{"formula": "triclinic Fe5O8", "sg": "P-1", "xc": "r2SCAN+U", "calculated minimum direct band gap [eV]": 0.25}
{"formula": "monoclinic OsSb2O6", "sg": "C2/c", "xc": "hybrid DFT (HSE06)", "calculated minimum direct band gap [eV]": 1.60, "theoretical density [g/cc]": 7.65}
{"formula": "BaAgAs", "sg": "P63/mmc", "xc": "hybrid DFT (HSE06)", "calculated minimum direct band gap [eV]": 0.69}
{"formula": "Cs5Au5HgBi4", "sg": "P2/m", "xc": "hybrid DFT (HSE06)", "calculated minimum direct band gap [eV]": 1.53, "bandgap calculated with spin–orbit coupling (SOC) [eV]": 1.29}